Calculated properties

## orthorhombic In4SrO6 (Cmcm)
DFT-r2SCAN results
lowest of the three principal plasma energies: 0.76 eV
median-to-maximum ratio of the plasma frequencies along the three principal axes: 0.55
solar absorptance αs (flat surface): 69 %
light transmittance τv of a layer of thickness 10 nm under daylight illumination: 79 %
plasmonic FOM (−Re ε/Im ε) at 633 nm: 0.06
reflectivity R(λ = 633 nm): 33 %

## cubic perovskite NbSrO3 (Pm-3m)
DFT-r2SCAN results
lowest of the three principal plasma energies: 4.81 eV
median-to-maximum ratio of the plasma frequencies along the three principal axes: 1
solar absorptance αs (flat surface): 34 %
light transmittance τv of a layer of thickness 10 nm under daylight illumination: 97 %
plasmonic FOM (−Re ε/Im ε) at 633 nm: 5.25
reflectivity R(λ = 633 nm): 83 %

## triclinic CuSeF (P-1), wavelength: 633, thickness: 10
DFT-r2SCAN results
lowest of the three principal plasma energies: 1.40 eV
median-to-maximum ratio of the plasma frequencies along the three principal axes: 0.90
reflectivity R(λ = 633 nm): 32 %
plasmonic FOM (−Re ε/Im ε) at 633 nm: 0.18
L* value: 56
a* (redness/greenness): 8

## tetragonal GaGe2 (I41/amd), wavelength: 830, thickness: 10
DFT-r2SCAN results
lowest of the three principal plasma energies: 3.61 eV
median-to-maximum ratio of the plasma frequencies along the three principal axes: 1
reflectivity R(λ = 830 nm): 64 %
plasmonic FOM (−Re ε/Im ε) at 830 nm: 0.59
L* value: 61
a* (redness/greenness): 12

## tetragonal Cu2SCl (I-42d)
DFT-r2SCAN results
lowest of the three principal plasma energies: 2.19 eV
median-to-maximum ratio of the plasma frequencies along the three principal axes: 0.65
solar absorptance αs (flat surface): 63 %
light transmittance τv of a layer of thickness 200 nm under daylight illumination: 7 %
plasmonic FOM (−Re ε/Im ε) at 555 nm: 0.00
reflectivity R(λ = 555 nm): 16 %

## monoclinic PtTe5 (P21/m), wavelength: 633, thickness: 10
DFT-r2SCAN results
lowest of the three principal plasma energies: 0.88 eV
median-to-maximum ratio of the plasma frequencies along the three principal axes: 0.92
reflectivity R(λ = 633 nm): 61 %
plasmonic FOM (−Re ε/Im ε) at 633 nm: 0.38
L* value: 82
a* (redness/greenness): 0.00

## trigonal ZrHfCaN3 (P3m1)
DFT-r2SCAN results
lowest of the three principal plasma energies: 1.22 eV
median-to-maximum ratio of the plasma frequencies along the three principal axes: 1
solar absorptance αs (flat surface): 49 %
light transmittance τv of a layer of thickness 200 nm under daylight illumination: 6 %
plasmonic FOM (−Re ε/Im ε) at 555 nm: 0.00
reflectivity R(λ = 555 nm): 15 %

## tetragonal Zr4Hf8CaLi3N16 (I4/mmm)
DFT-r2SCAN results
lowest of the three principal plasma energies: 5.33 eV
median-to-maximum ratio of the plasma frequencies along the three principal axes: 1
solar absorptance αs (flat surface): 45 %
light transmittance τv of a layer of thickness 10 nm under daylight illumination: 83 %
plasmonic FOM (−Re ε/Im ε) at 633 nm: 0.00
reflectivity R(λ = 633 nm): 6 %